{"compound": "bare (0001)-oriented Ru relative to (0001)-oriented β-Si3N4 with surface group densities of 6.0 nm⁻² for OH and 6.0 nm⁻² for NH", "system": "initial uptake of bis(2,4-dimethylpentadienyl)ruthenium with no inhibitor, at 10 Pa precursor", "method": "transition-state theory on optB88-vdW//r²SCAN+rVV10 (no better than guessing on published processes)", "remark": "r2SCAN+rVV10 missed its lab check on sticking probabilities; first steps on ideal surfaces, not a film's selectivity; the slab has a lower form; this approach missed its lab check on selectivity; uptake on Ru(0001) may be too high; uptake on hydroxylated Si3N4 may be too low", "log10 of the uptake rate on Ru(0001) over that on hydroxylated Si3N4 at 150 °C": 6.7, "log10 of the uptake rate on Ru(0001) over that on hydroxylated Si3N4 at 250 °C": 5.2, "log10 of the uptake rate on Ru(0001) over that on hydroxylated Si3N4 at 350 °C": 4.9}